Formula & Space group & Theory & Average volume per atom [Å3/atom] \\
\hline
ordered Cs$_{0.5}$K$_{0.5}$PbI$_{3}$ & P4/mmm & DFT-PBEsol & 48.9 \\